rhombohedral MnCo4Ga3 (R-3m), ε_biax = -3.6% in the (0001) plane, all other strains zero / DFT-r2SCAN / lowest optical phonon frequency at Γ (imaginary shown as negative) 158.7 cm⁻¹
rhombohedral Ir3SnPb2 (R32) / DFT-HSE06 / calculated energy gap 0.00 eV
rhombohedral CaB2HfO6 (R-3c), -1.2% biaxial strain parallel to (0001) / DFT-PBEsol / calculated energy gap 5.05 eV
hexagonal HfAl2 (P6/mmm) / OFR2 / volume 17.2 Å³/atom
LaAgMg5 (P4/mmm) / DFT-PBEsol / volume 24.9 Å³/atom
SrCaSb4 (P-1), +1% biaxial strain in the (001) plane / mBEEF / mean in-plane stress σ∥ (positive = tensile) 0.571 GPa
rhombohedral Hf3Se5Te (R3) / rVV10 / shear modulus (VRH average) 21.78 GPa / VRH Young's modulus 53.66 GPa / elastic tensor component C11 104.0 GPa / elastic tensor component C12 22.00 GPa / elastic tensor component C13 10.76 GPa / elastic tensor component C33 39.99 GPa
monoclinic BiIn2SbTe6 (Cm) / BEEF-vdW / ΔEf -0.21 eV per atom